DFT results

We ran DFT-r2SCAN on an O atom (bonded to 2 In and 2 Ga; 2.79 Å from the defect) at an O vacancy holding one H (charge -1; as H on metal; the missing O was bonded to 1 In, 1 Ga and 1 Zn; nearest metals Ga at 1.8 Å, Zn at 2.1 Å, In at 2.6 Å, Zn at 2.7 Å and Zn at 3.3 Å) in glassy InGaZnO<sub>4</sub> (remark: such values missed their lab check; a learned potential made the glass; it may ionize in a larger cell; metals trap two of the electrons, and in HSE06 such forms are almost never as stable as charge +1; includes a lasting rearrangement of the glass) and found that its ¹⁷O C_Q is 1.87 MHz and its quadrupolar asymmetry is 0.49. We ran optB88-vdW//r2SCAN+rVV10 on the reaction O-H* + Hf(NMe2)4 → O-Hf(NMe2)3* + HNMe2 (Hf(NMe2)4 = tetrakis(dimethylamido)hafnium) at a full inhibitor layer of CF3COOH (bound by CF3COOH + OH* → C2O2F3* + H2O; 3.4 per nm²), less one molecule per cell, on amorphous SiO<sub>2</sub> surface bearing 4.1 OH groups per nm² (1.45 nm² cell) (remark: not checked against measurements; from a constrained structure, not a true saddle; one patch of a glass that a learned potential made; the slab has a lower form) and found that its TS energy relative to separated reactants is -0.59 eV and its reaction barrier from the adsorbed state is 0.41 eV.